Computed values

MnNaAsPO7 [#1], ion: Na, by: vacancy by the learned potential PET-OMat (on structures that it relaxed and DFT didn't) -> E_m for Na vacancy migration (ML potential) 0.98 eV, Na vacancy migration barrier for 3D diffusion (machine-learning potential) 2.73 eV